DFT results

Q: What does HSE06 on r2SCAN geometries give for an In atom (bonded to 6 O; 2.32 Å from the defect) at interstitial H (charge -1; as a hydroxyl; nearest metals In at 2.3 Å, Ga at 2.5 Å, In at 2.5 Å, Ga at 2.8 Å and Zn at 3.0 Å) in a-InGaZnO4 obtained at a quenching rate of 3 K ps⁻¹ (remark: such values missed their lab check, which had only other elements; a learned potential made the glass; metals trap two of the electrons, and in HSE06 such forms are almost never as stable as charge +1)?
A: The quadrupole coupling C_Q of ¹¹⁵In is -169 MHz.